Computed values

PET-OMAD-S (machine-learned potential) gives Cu2Ga3 [P-3m1] (lattice fixed to that of Cu2Al3) (remark: without LO-TO splitting) a highest Γ-point phonon frequency of 232 cm⁻¹.
PET-OMat-S+D3(BJ) (machine-learned potential) predicts that B2BrI5 [Pm] (at 4 GPa) (remark: without LO-TO splitting) has a highest Γ-point phonon frequency of 754 cm⁻¹.